Computed values

formula, space group, case, functional, remark, result
SiO2/4H-SiC stack with (0001) and (000-1) interfaces, -, O atom (bonded to 1 H at 0.96 Å and 1 Si at 1.60 Å with an angle of 120°; 3.9 Å from the defect's centre; 3.4 Å into the amorphous SiO2 from the interface at the Si face (0001) of 4H-SiC) at interstitial H (charge -1; 4.7 Å into the amorphous SiO2 from the interface at the C face (000-1) of 4H-SiC) in a stack, PBEsol ΔSCF on HSE06 geometries, atoms' shifts narrowly missed their lab check; one small model of the interface, "O 1s binding energy shift with respect to the same atom without the defect -0.56 eV; O 1s ΔBE, initial-state part (with defect minus without, same atom) -0.59 eV; O 1s ΔBE, final-state part (with defect minus without, same atom) 0.03 eV"
gas-phase reaction SnBr4 + HF → SnFBr3 + HBr, -, -, ωB97M(2)//PBE0-D3(BJ), not checked against measurements; the barrier from the reactants' complex may be much higher, "enthalpy of activation at 298 K (one step, relative to separated reactants) 78.9 kJ/mol"
hexafluoroacetylacetone (enol) adsorbed on bare anatase TiO2(101), -, "coverage 0.86 per nm², reacted: split into C5HO2F6 (on Ti) and H (on O), 1 O-H bond opened", HSE06-D3//r2SCAN+rVV10, not checked against measurements; other products may be lower, E_ads for reactive adsorption from the gas phase (negative if exothermic) -1.48 eV
AlN, P63mc, "recoiling N atom, wurtzite structure, bonded to 4 Al, 192-atom cell at 0 K, kicked about 3° off [0001], 69° from pointing at a bonded neighbour, on a line that passes 0.2 Å from the Al atom 3.1 Å ahead", r2SCAN molecular dynamics, not checked against measurements; from the kinematics of one head-on collision with a free atom, threshold Xe ion energy for any lasting displacement damage 203 eV; electron beam energy threshold for any lasting displacement damage 339 keV
polar orthorhombic (Pca21) ZrO2 with Cd on 9.38% of the cation sites and compensating vacancies on 4.69% of the O sites, -, "cell and ions relaxed to zero stress, single Zr29Cd3O61 SQS cell, single-domain state, 1 along the long axis, 3 along P measured from the fluorite phase", DFT-PBEsol, not checked against measurements; the polar phase is strongly distorted, piezoelectric coefficient e33 0.63 C/m²; piezoelectric coefficient e31 1.35 C/m²; piezoelectric coefficient e32 -0.76 C/m²; piezoelectric coefficient e15 0.42 C/m²; piezoelectric coefficient e24 0.78 C/m²
adsorbate-free Mo (110) facet, -, "C atom (in C4H12NSi; bonded to 3 H and N; one of 2 alike) of reacted SiMe3(NMe2) (split into C4H12NSi (on Mo) and CH3 (on Mo)), at a coverage of 0.89/nm²", PBEsol ΔSCF on r2SCAN+rVV10 geometries, "its lab check passed, but had no case like this; other products may be lower", C 1s core-level binding energy relative to E_F (calibrated against one experimental peak) 285.55 eV
Gd-doped wurtzite AlN with Gd on 33.3% of cation sites, -, "zero pressure, one Al32Gd16N48 SQS, single-domain state", DFT (LDA), the same calculation in r2SCAN+rVV10 missed its lab check, "piezoelectric modulus d33 17.1 pm/V; piezoelectric modulus d31 -7.8 pm/V; piezoelectric modulus d15 -7.1 pm/V; d33,f with in-plane substrate clamping, along c 8.71 pm/V"
a-In–Ga–Zn–O with cation ratio In:Ga:Zn = 2:1:1, -, "O atom (bonded to 2 In and 1 Zn; to 3 In and 1 Zn without the defect; 2.07 Å from the defect) at interstitial H (charge -1; as a hydroxyl; nearest metals In at 2.4 Å, In at 2.6 Å, Zn at 2.6 Å, In at 2.6 Å and In at 3.3 Å)", LAK on r2SCAN geometries, "such values missed their lab check; a learned potential made the glass; it may ionize in a larger cell; metals trap two of the electrons, and in HSE06 such forms are almost never as stable as charge +1", ¹⁷O quadrupolar coupling constant C_Q 2.45 MHz
pseudomorphic Ni on graphene, -, 3 ML coverage, r2SCAN+rVV10, -, "vacuum level relative to the Fermi level 4.90 eV; d_min between first-ML atoms and substrate C 3.15 Å; first-layer Bader charge per atom -0.03 e; surface-layer spin moment per atom, magnitude, from Hirshfeld analysis 0.78 μ_B; top-layer d-band centroid relative to the Fermi energy -1.89 eV"
H-atom loss on electron ionization of gaseous WHF5 (products: WF5⁺ + H + 2 e⁻), -, -, r2SCAN-D4//ωB97X-D3(BJ), not checked against measurements, thermodynamic threshold energy at 0 K 10.94 eV
gas-phase dissociative electron attachment e⁻ + W(NtBu)(NMe2) → W(NtBu)⁻ + NMe2, -, -, r2SCAN-D4//ωB97X-D3(BJ), not checked against measurements; a ground state's spin is unsure, thermodynamic threshold energy at 0 K 2.94 eV
"Hf0.5Zr0.5O2:(Sc,Ta) in the polar Pca2₁ phase, on 3.12% and 3.12% of cation sites respectively", -, "cell and ions relaxed to zero stress, single Hf15Zr15ScTaO64 SQS cell, single-domain state, 1 along the long axis, 3 along P measured from the fluorite phase", DFT-HSE06, not checked against measurements, stiffness matrix element C44 94 GPa; stiffness matrix element C55 86 GPa; stiffness matrix element C66 128 GPa
rupture of the Si–Si bond in Si(SiH3)(OH)2-SiH3 (a cluster representing silicon) on acid hydrolysis with H3O⁺ in aqueous medium, -, "3 additional explicit H₂O, etchant at 1 mol L⁻¹, alternative pathway (associative) rather than the lowest found", ωB97M-V/SMD//B3LYP-D4, "this method missed its lab check; probably too high, as the hydronium must stay beside the bond", largest free energy barrier at 25 °C measured from the reactants or any preceding minimum 146.2 kJ/mol
OH-terminated a-WO3 (4.1 OH/nm²) as a model for tungsten native oxide, -, "reaction OH* + BuSH → SBu* + H2O (BuSH = butanethiol), 1.46 nm² supercell", rev-vdW-DF2//r2SCAN+rVV10, "r2SCAN+rVV10 missed its lab check on barriers; from a constrained structure, not a true saddle; one patch of a glass that a learned potential made", transition-state energy relative to the adsorbed state 1.28 eV; ΔE_TS (vs. separated reactants) 0.46 eV
CH3OH on Ni(111), -, -, optB88-vdW//rev-vdW-DF2, the same calculation in rev-vdW-DF2 missed its lab check on binding energies, Gibbs adsorption energy within the harmonic approximation at 200 °C and 10 Pa 0.53 eV; Gibbs adsorption energy within the harmonic approximation at 300 °C and 10 Pa 0.76 eV; Gibbs adsorption energy within the harmonic approximation at 400 °C and 10 Pa 0.99 eV
clean (0001) surface of ruthenium in comparison with amorphous HfO2 bearing 6.7 OH per square nanometer, -, "initial uptake of HfCl4 after the inhibitor trimethylamine (100 Pa; a full layer wherever it stays), at 10 Pa precursor", transition-state theory on r2SCAN+rVV10 (no better than guessing on published processes), "this method missed its lab check on sticking probabilities; first steps on ideal surfaces, not a film's selectivity; one patch of a glass that a learned potential made; this approach missed its lab check on selectivity; uptake on HfO2 may be too high; uptake on Ru(0001) is rough", log10(R_Ru(0001)/R_HfO2) for uptake at 150 °C -2.1; log10(R_Ru(0001)/R_HfO2) for uptake at 250 °C -2.5; log10(R_Ru(0001)/R_HfO2) for uptake at 350 °C -2.8